DFT results

Compound  Symmetry  Theory  Remark  Formation energy [eV/atom]  lab value
CsSrSbBr6  P312  r²SCAN  -  -1.69  -
Hf3Zr2CN4  I4/mmm  r²SCAN  doubtful: it includes the strain energy of another functional's geometry  -1.84  -
Ta8VCrC8  P4/m  r²SCAN  -  -0.66  -
BaSrZn2SiSn  P3m1  PBEsol  -  -0.46  -
Ta2NbMo2S10  Cm  vdW-DF  doubtful: it includes the strain energy of another functional's geometry  -1.10  -
ZnScAlSnN4  Pm  WC  doubtful: it includes the strain energy of another functional's geometry  -0.76  -
vysotskite (PdS)  P4_2/m  PBEsol  -  -0.43  formation enthalpy -75 kJ/mol, or -0.389 eV/atom
PdAu8  I4/mmm  PBEsol  -  -0.04  -